r2SCAN+rVV10 predicts that rhombohedral B3Al2P5 [R3m] (remark: doubtful: it includes the strain energy of another functional's geometry) has a formation energy of -0.30 eV per atom.